crystal  case  theory  remark  result
Si–Ge scission by HF₂⁻(aq) in SiGe underneath its native oxide (cluster model: Si(OSiH₃)₃-GeH₃)  3 further explicit waters, etchant at 1 mol/L, associative path  r2SCAN-D4/SMD//B3LYP-D4  this method missed its lab check; the change with temperature is unreliable; B3LYP-D4 and ωB97M-V disagree, so the saddle may be misplaced; ωB97M-V's barriers for Ge and SiGe are far above those from measured etch rates  log10 of the per-bond transition state theory rate in s⁻¹ at 80 °C in 1 M etchant 2.9
the gas-phase reaction AlCl2(NEtMe) → AlCl2 + NEtMe  -  PBE0-D3(BJ)  not checked against measurements  BDE_298 365.5 kJ mol⁻¹; ΔS_rxn at 298 K and 1 bar 187 J/(mol K)